DFT results

formula & symmetry & functional & remark & result \\
\hline
ordered CdTe₀.₂₅Se₀.₇₅ & #215 & r2SCAN+SOC & The undoped crystal's own electrons and holes change the coefficient by 10 μV/K or more up to 10¹⁸ per cm³ at 900 K, and the second set's often at heavier doping and lower temperature too. Those values hang on the gap, and on giving electrons and holes the same relaxation time. r2SCAN usually makes a gap too narrow. HSE06 gives these bands a gap of 1.21 eV & undoped carriers of each sign (600 K) 5e+15 per cm³; undoped carriers of each sign (900 K) 1.4e+17 per cm³ \\
Cd1 In1 P1 S1 & #160 & HSE06+SOC & - & undoped carriers of each sign (900 K) 1.3e+15 per cm³ \\
Ba1 Ca2 Te3 & #164 & r2SCAN+SOC & - & undoped carriers of each sign (900 K) 5.2e+15 per cm³ \\
ordered Cd₀.₇₅Zn₀.₂₅O & #65 & r2SCAN+SOC & The undoped crystal's own electrons and holes change the coefficient by 10 μV/K or more up to 10¹⁹ per cm³ at 300 K, up to 10²⁰ at 600 K and up to 10²⁰ at 900 K, and the second set's often at heavier doping and lower temperature too. Those values, of which some even have their sign reversed, hang on the gap, and on giving electrons and holes the same relaxation time. r2SCAN usually makes a gap too narrow. HSE06 gives these bands a gap of 0.92 eV & undoped carriers of each sign (300 K) 1.4e+18 per cm³; undoped carriers of each sign (600 K) 1.1e+19 per cm³; undoped carriers of each sign (900 K) 2.9e+19 per cm³ \\
Ga1 Nb1 Pt1 & #216 & HSE06+SOC & - & undoped carriers of each sign (600 K) 5.3e+15 per cm³; undoped carriers of each sign (900 K) 2.5e+17 per cm³ \\
ordered ZnTe₀.₂₅Se₀.₇₅ & #215 & r2SCAN+SOC & - & undoped carriers of each sign (900 K) 2.9e+15 per cm³ \\
ordered Hg₀.₅Zn₀.₅Te & #31 & r2SCAN+SOC & The undoped crystal's own electrons and holes change the coefficient by 10 μV/K or more up to 10¹⁸ per cm³ at 600 K and up to 10¹⁹ at 900 K, and the second set's often at heavier doping and lower temperature too. Those values, of which some even have their sign reversed, hang on the gap, and on giving electrons and holes the same relaxation time. r2SCAN usually makes a gap too narrow. HSE06 gives these bands a gap of 0.72 eV & undoped carriers of each sign (300 K) 2e+15 per cm³; undoped carriers of each sign (600 K) 1.8e+17 per cm³; undoped carriers of each sign (900 K) 1.2e+18 per cm³ \\
Ca2 O2 Sb2 Se3 & #12 & HSE06+SOC & - & undoped carriers of each sign (300 K) 5.2e+13 per cm³; undoped carriers of each sign (600 K) 6.8e+16 per cm³; undoped carriers of each sign (900 K) 1.1e+18 per cm³ \\